Computed values

At the r2SCAN meta-GGA level, La2CdN [Cmcm] shows a net magnetization of 0.00 Bohr magnetons per atom.

At the r2SCAN meta-GGA level, Pr2B5 [C2/c] (remark: 4f moments left out) shows a net magnetization of 0.00 Bohr magnetons per atom.

According to r²SCAN+rVV10, Zr2PdSb3 [P-4m2] has a net magnetization of 0.00 Bohr magnetons per atom.

At the r2SCAN meta-GGA level, MgNiAl3 [P4/mmm] shows a net magnetization of 0.00 Bohr magnetons per atom.